DFT results

## LiAl2B4 [Immm]
DFT-r2SCAN results
resistivity at 300 K of a square wire 8 nm wide in r2SCAN: 10.5 μΩ cm

## Na2YInO4 [R-3m]
r2SCAN+rVV10 results
volume: 12.9 Å³ per atom